Ge_Te (q = 0) (site 2 of 2) in BiGe₃Sc₈Te₄ in R-3m, No. 166 (cell size N_atoms = 32) was studied in r2SCAN, where its average nearest-neighbor outward relaxation at the defect site equals -0.192 Å and its maximum atomic displacement in the host lattice equals 0.204 Å.
The (11-20) surface of LaNiGe in P63/mmc (4.1 Å film) was studied in HSE06, where its calculated energy gap equals 0.00 eV.